DFT results

Mo₃S₃Se₂Te (P3m1, #156), uniaxial strain ε = -0.8% along [11̄00] | HSE06+D3(BJ) | total energy per atom referenced to zero strain: 0.806 meV per atom | applied uniaxial stress (σ > 0 for tension): -1.781 GPa
Hg₂InAlF₄ (P1, #1) | GGA-PBEsol (remark: doubtful) | volumetric mass density: 5.636 g/cm3 | unit cell dimension a: 5.129 angstrom | cell length b: 5.625 angstrom
PbSnSSe (R3̄m, #166) | GGA-PBEsol | minimum optical phonon frequency ω_min at the Γ point (imaginary modes negative): 39.81 cm⁻¹
RbK₄CuO₂S (P4/mmm, #123) | MACE-MPA-0 (machine-learned potential) | isotropic shear modulus μ (Hill approximation): 8.20 GPa | isotropic Young's modulus in the Voigt–Reuss–Hill (VRH) scheme: 21.87 GPa | single-crystal elastic constant C11: 40.48 GPa | single-crystal elastic constant C12: 6.75 GPa | single-crystal elastic constant C13: 11.92 GPa | single-crystal elastic constant C33: 60.09 GPa
Pb₂Mg₂S₃Se (Pmm2, #25) | PET-MAD-S 1.6 (machine-learned potential) | atomic volume: 29.5 Å3/atom
Zr₆N (P3̄1m, #162) | r²SCAN | atomic volume: 20.7 Å3/atom
ilmenite lithium metaniobate | HSE | calculated Eg: 5.61 eV [experiment: LiNbO3 (R3c): optical gap 3.7 eV (298 K)]
La₃Sb₂Te (P3̄m1, #164) | r²SCAN | enthalpy of formation: -1.67 eV atom⁻¹
Sr₃VBiO₈ (R3m, #160) | HSE | enthalpy of formation: -2.30 eV atom⁻¹
B20 PtAl, sheared by +1.5% between the [110] and [001] axes | r²SCAN | minimum optical phonon frequency ω_min at the Γ point (imaginary modes negative): 98.06 cm⁻¹
Ca₂SSe (R3̄m, #166), +1.5% equibiaxial strain in (0001), other strain components zero | r²SCAN | nearest-neighbor distance averaged over all atoms: 2.925 angstrom | distance from calcium to the closest atom in its first coordination shell: 2.908 angstrom | distance from Ca to its farthest first-shell neighbor: 2.975 angstrom
hafnium zirconate (HfZrO₄) (I4̄m2, #119), -1.5% equibiaxial strain in (001) | HSE | calculated minimum direct energy gap: 6.120 eV
KNaCdTe₂ (I4̄m2, #119) | PET-OMAD-S (machine-learned potential) | single-crystal elastic constant C44: 0.76 GPa | Poisson's ratio (Voigt–Reuss–Hill average): 0.381
AgNCO (P2₁/m, #11), uniaxial strain ε = -4.5% along [100] | rVV10 | total energy per atom referenced to zero strain: 2.888 meV per atom | applied uniaxial stress (σ > 0 for tension): -1.508 GPa
BaLuPd₂P₂ (P3̄m1, #164) | PET-OMat-S (machine-learned potential) (remark: without LO-TO splitting) | top zone-centre optical mode: 292 cm⁻¹
Hf₄CN (I4̄m2, #119) | PET-OMAD-S (machine-learned potential) | minimum optical phonon frequency ω_min at the Γ point (imaginary modes negative): 110.9 cm⁻¹
ScRhAu₂ (I4/mmm, #139) | GGA-PBEsol | atomic volume: 16.3 Å3/atom
AlBN₂ (Pm, #6), uniaxial strain ε = +1% along [100] | rVV10 | atomic volume: 9.9 Å3/atom
Ba₃In₂O₆ (I4/mmm, #139), uniaxial strain ε = +1% along [110] | r²SCAN50 | calculated minimum direct energy gap: 5.713 eV
CdHg2ZnTe4 (P-4m2), -2% biaxial strain in the (110) plane | evGW0@r²SCAN | calculated Eg: 0.75 eV
Zr2Ti3VO2 (Imm2), -3.6% uniaxial strain along [010] | r²SCAN | unit cell dimension a: 4.652 angstrom | cell length b: 5.751 angstrom | lattice constant c: 8.425 angstrom | volumetric mass density: 6.026 g/cm3 | nearest-neighbor distance averaged over all atoms: 2.125 angstrom | distance from zirconium to the closest atom in its first coordination shell: 2.326 angstrom
Zr₂AuAl₂ (P4/mbm, #127) | PET-OMat-S (machine-learned potential) | minimum optical phonon frequency ω_min at the Γ point (imaginary modes negative): 44.04 cm⁻¹
Mg₄CuSi (I422, #97) | r²SCAN+D4 | calculated Eg: 0.00 eV
Ti₆GaC (R3̄, #148) | GGA-PBEsol | atomic volume: 15.1 Å3/atom
PbSi₃Ge₈ (P1, #1) | r²SCAN | calculated Eg: 0.36 eV
InZn₅ (P4/mmm, #123) | r²SCAN | density of states within about 0.2 eV of the Fermi energy: 0.281 states/eV per atom
A15 Mo₃Sn (Pm3̄n, #223), -3% equibiaxial strain in (001), other strain components zero | CHGNet 0.3.0 (machine-learned potential) | total energy per atom referenced to zero strain: 40.76 meV per atom | mean biaxial stress (tension positive): -14.55 GPa
BaAg₃Si (I4mm, #107) | GGA-PBEsol (remark: without LO-TO splitting) | top zone-centre optical mode: 275 cm⁻¹
vanadium digermanide (VGe₂) (I4/mmm, #139) | r²SCAN | ΘD (elastic): 527.3 K
ScZrP2 (R-3m) | HSE | calculated Eg: 0.00 eV
Ti₂AlN (C2/m, #12) | LDA | atomic volume: 12.6 Å3/atom
CN (Pnnm, #58), -4.5% equibiaxial strain in (010) | optB88-vdW | total energy per atom referenced to zero strain: 82.54 meV per atom | mean biaxial stress (tension positive): -48.11 GPa